Calculated properties

- NdGa (Cmcm): DFT (PBEsol) (remark: 4f moments left out) total magnetic moment per atom 0.00 Bohr magnetons per atom
- orthorhombic Nb<sub>2</sub>Cr<sub>2</sub>C<sub>3</sub> (Cmcm): r2SCAN meta-GGA total magnetic moment per atom 0.00 Bohr magnetons per atom
- trigonal Pb<sub>3</sub>SnO<sub>8</sub> (P3<sub>2</sub>21): r2SCAN meta-GGA total magnetic moment per atom 0.00 Bohr magnetons per atom
- hexagonal Li<sub>2</sub>Pd<sub>3</sub>Pb<sub>3</sub> (P6<sub>3</sub>/mcm): r2SCAN meta-GGA total magnetic moment per atom 0.00 Bohr magnetons per atom
- Ca8Mn8ZrSi7O32 (Cm): HSE06 hybrid DFT total magnetic moment per atom 0.00 Bohr magnetons per atom
- tetragonal CaNiGe (P4/nmm): r2SCAN meta-GGA total magnetic moment per atom 0.00 Bohr magnetons per atom
- tetragonal CaAg<sub>2</sub>O<sub>4</sub> (I4<sub>1</sub>/a): r2SCAN meta-GGA total magnetic moment per atom 0.00 Bohr magnetons per atom
- Fe7Co2 (P-3m1): r2SCAN meta-GGA total magnetic moment per atom 2.45 Bohr magnetons per atom
- tetragonal SmAuSb<sub>2</sub> (P4/nmm): r2SCAN+rVV10 (remark: 4f moments left out) total magnetic moment per atom 0.00 Bohr magnetons per atom
- trigonal Ga<sub>8</sub>CrV<sub>7</sub>O<sub>24</sub> (P-3m1): r2SCAN+U (remark: the magnetic order is undecided) total magnetic moment per atom 0.42 Bohr magnetons per atom
- Ca3Ga3N5 (P-1): DFT-LDA total magnetic moment per atom 0.00 Bohr magnetons per atom
- Cd<sub>2</sub>Ir<sub>2</sub>O<sub>7</sub> pyrochlore: r2SCAN meta-GGA (remark: the magnetic order is undecided) total magnetic moment per atom 0.08 Bohr magnetons per atom
- monoclinic silver bismuth tungstate (C2/m): r2SCAN meta-GGA total magnetic moment per atom 0.00 Bohr magnetons per atom
- tetragonal rubidium calcium tantalate (P4/mmm): r2SCAN meta-GGA total magnetic moment per atom 0.00 Bohr magnetons per atom
- rhombohedral Sb<sub>6</sub>O<sub>8</sub>Te (R-3): HSE06 hybrid DFT total magnetic moment per atom 0.00 Bohr magnetons per atom
- HfZrRh2 (Fm-3m): r2SCAN meta-GGA total magnetic moment per atom 0.00 Bohr magnetons per atom
- rhombohedral La<sub>3</sub>Ir<sub>2</sub> (R-3): r2SCAN meta-GGA (remark: the magnetic order is undecided) total magnetic moment per atom 0.03 Bohr magnetons per atom
- monoclinic RbYI<sub>4</sub> (C2/c): r2SCAN+rVV10 total magnetic moment per atom 0.00 Bohr magnetons per atom
- cubic Sr<sub>6</sub>ZrO<sub>8</sub> (Fm-3m): HSE06 hybrid DFT total magnetic moment per atom 0.00 Bohr magnetons per atom
- tetragonal TlCl<sub>2</sub> (I4<sub>1</sub>/a): r2SCAN+rVV10 total magnetic moment per atom 0.00 Bohr magnetons per atom
- α-gallium(III) oxide: DFT (PBEsol) total magnetic moment per atom 0.00 Bohr magnetons per atom
- tetragonal Cu<sub>16</sub>AlB<sub>15</sub>Se<sub>32</sub> (I-4): r2SCANh total magnetic moment per atom 0.00 Bohr magnetons per atom
- cubic LuScRh<sub>2</sub> (Fm-3m): r2SCAN meta-GGA total magnetic moment per atom 0.00 Bohr magnetons per atom
- β-VO(SO4) (Pnma): r2SCAN+U total magnetic moment per atom 0.00 Bohr magnetons per atom
- monoclinic MnPd<sub>8</sub>Te<sub>2</sub> (C2/m): r2SCAN meta-GGA total magnetic moment per atom 0.00 Bohr magnetons per atom
- Cu9Si (Cmmm): r2SCAN meta-GGA total magnetic moment per atom 0.00 Bohr magnetons per atom
- tetragonal AgAlSiSe<sub>4</sub> (I-4): r2SCAN meta-GGA total magnetic moment per atom 0.00 Bohr magnetons per atom
- triclinic Fe<sub>7</sub>Co<sub>4</sub>Ga (P-1): r2SCAN meta-GGA total magnetic moment per atom 2.20 Bohr magnetons per atom
- orthorhombic Zr<sub>3</sub>Cu<sub>4</sub>Ge<sub>4</sub> (Immm): r2SCAN meta-GGA total magnetic moment per atom 0.00 Bohr magnetons per atom
- hexagonal GdNi<sub>2</sub>Al (P6<sub>3</sub>/mmc): r2SCAN meta-GGA total magnetic moment per atom 0.00 Bohr magnetons per atom
- tetragonal Sc<sub>5</sub>SbTe<sub>4</sub> (I4/m): r2SCAN+rVV10 total magnetic moment per atom 0.00 Bohr magnetons per atom
- tetragonal AgHg<sub>2</sub> (I4/mmm): r2SCAN+rVV10 total magnetic moment per atom 0.00 Bohr magnetons per atom